TiV2NbO8 (Immm) by DFT (PBEsol) => length of lattice vector a 5.867 angstrom, b-axis lattice constant 6.514 angstrom, cell length c 6.539 angstrom, mass per unit volume 4.926 g/cm^3, mean nearest-neighbour (NN) spacing 1.946 angstrom
Co$_{2}$Cu$_{2}$Ni$_{3}$ (R3m), -3% biaxial strain in the (0001) plane by MACE-MPA-0 (machine-learned potential) => average volume per atom 10.7 Å^3/atom
B$_{4}$GaN$_{5}$ (R3m), -1% biaxial strain in the (10-10) plane by GFN1-xTB (tight binding) => calculated smallest valence-to-conduction band gap at the same k-point 1.003 eV
B$_{5}$Nb$_{2}$Ta$_{2}$W (R$\bar{3}$m) by DFT (PBE) => formation energy from the elements -0.57 eV atom⁻¹